Simulation summary

Formula  Space group  System  Method  Longest O bond length in the first coordination shell [angstrom]  Average transverse strain [%]
O5Ta2  Pmmn  uniaxial [001] strain of -2%  r²SCAN  2.212  0.252